DFT results

Al-doped 4H-SiC (N_Al = 10^19.5 cm⁻³, T_growth = 1800 °C, anion share = 0.8) by VASP (PBEsol) => log₁₀ of the free-hole density nh in cm⁻³ 18.75, log₁₀ of the concentration of compensating charges in cm⁻³ 14.53, supersaturation Δμ -0.656 eV
germanium containing 10^20.15 gallium atoms per cm³ and grown at 750 °C by our DFT code (r²SCAN) => log₁₀ of the free-hole density nh in cm⁻³ 20.15, acceptor level above the valence band maximum 0.00847 eV, log₁₀ solid solubility (cm⁻³) 20.85, supersaturation Δμ -0.531 eV
Zn-doped GaAs (10^18.65 cm⁻³) grown at 900 °C with an anion share of 0.5 by our DFT code (r²SCAN) => log₁₀ of the free-hole density nh in cm⁻³ 18.65, acceptor level above the valence band maximum 0.0222 eV, supersaturation Δμ -1.04 eV
Nb-doped WS2 (10^20.56 cm⁻³) grown at 650 °C with an anion share of 0.8 by VASP (PBEsol with hybrid band edges) => log₁₀ of the free-hole density nh in cm⁻³ 20.56, supersaturation Δμ 0.278 eV
silicon containing 10^18.78 gallium atoms per cm³ and grown at 900 °C by VASP (PBEsol with hybrid band edges) => log₁₀ of the free-hole density nh in cm⁻³ 18.68, log₁₀ solid solubility (cm⁻³) 19.47, supersaturation Δμ -0.292 eV
Na-doped SnSe (10^17.5 cm⁻³) grown at 400 °C with an anion share of 1 by VASP (PBEsol with hybrid band edges) => log₁₀ of the free-hole density nh in cm⁻³ 18.58, log₁₀ of the concentration of compensating charges in cm⁻³ 12.62, supersaturation Δμ -0.473 eV
AlSb, doped with 10^19 cm⁻³ Mg, grown at 600 °C with anion share 0.5 and 10^−1 bar of hydrogen, annealed at 450 °C by VASP (PBEsol) => log₁₀ of the free-hole density nh in cm⁻³ 19.00, log₁₀ of the concentration of compensating charges in cm⁻³ 14.01, supersaturation Δμ -0.150 eV
Be-doped GaAs (10^20.6 cm⁻³) grown at 900 °C with an anion share of 0.65 by HSE (33% exact exchange) defect energies in mass action => log₁₀ of the free-hole density nh in cm⁻³ 20.38, log₁₀ of the concentration of compensating charges in cm⁻³ 19.74, supersaturation Δμ 0.229 eV
SnS, doped with 10^20 cm⁻³ Na, grown at 700 °C with anion share 1 by VASP (PBEsol with hybrid band edges) => log₁₀ of the free-hole density nh in cm⁻³ 20.08, log₁₀ solid solubility (cm⁻³) 20.55, supersaturation Δμ -0.258 eV
GaSb grown in a hydrogen ambient (10^−1 bar, 700 °C, anion share 1) with Zn at a doping level of 10^20.6 cm⁻³ and given a post-growth anneal at 400 °C by VASP (PBEsol) => log₁₀ of the free-hole density nh in cm⁻³ 20.60, log₁₀ solid solubility (cm⁻³) 20.81
ZnTe (Li doping 10^19.1/cm³, S doping 10^19.5/cm³, growth temp. 1000°C, anion share 1) by VASP (PBEsol) => log₁₀ of the free-hole density nh in cm⁻³ 19.58, acceptor level above the valence band maximum 0.0447 eV, log₁₀ of the concentration of compensating charges in cm⁻³ 16.42, supersaturation Δμ -0.322 eV